Computed values

Formula, Symmetry, System, Theory, Remark, Result
GeSnSSe, R-3m, -, PET-MAD-S 1.6 (machine-learned potential), -, Hill-averaged shear modulus GH 32.13 GPa; polycrystalline Young's modulus (Hill) 80.90 GPa; elastic stiffness constant C11 95.80 GPa; elastic stiffness constant C12 28.83 GPa; elastic stiffness constant C13 43.22 GPa; elastic stiffness constant C33 81.09 GPa
K3HF2, P-3m1, -, LDA, doubtful, hole effective mass (harmonic mean over directions) 3.956 m_e
Ag2ZnGeSeTe3, Cm, -, r²SCAN, -, density 5.818 g/cm³; mean nearest-neighbour (NN) spacing 2.564 Å; unit-cell parameter a 8.452 Å; b-axis lattice constant 8.583 Å; unit-cell edge length c 7.663 Å; lattice angle β of the conventional cell 123.1 degrees
BaFeTeO6, P312, -, TASK, -, maximum atom-resolved spin moment 3.713 μ_B
ordered Hg0.75Zn0.25S, P-43m, -, PBEsol, -, enthalpy of formation -0.35 eV atom⁻¹
AgBO2, C2/m, -, r²SCAN, -, CBM effective mass 0.69 m_e
spinel Mg2GeO4, -, -, r²SCAN, -, enthalpy of formation -2.62 eV atom⁻¹
KRbAl2S4, Pm, -, r²SCAN, without LO-TO splitting, top zone-centre optical mode 539 cm⁻¹
Hf3CN2, Immm, -, MACE-MPA-0 (machine-learned potential), -, lowest Γ-point phonon frequency excluding acoustic modes (imaginary reported as negative) 117.9 cm⁻¹
Ti2FeH2, I4/mmm, -, HSE06, -, enthalpy of formation -0.25 eV atom⁻¹
VRu3, Pmm2, -, PBEsol, -, bulk modulus B0 306 GPa
RbTlPdF3Br, Pm, (001) in-plane biaxial strain of +1%, DD-r2SCANH, -, calculated bandgap energy 4.54 eV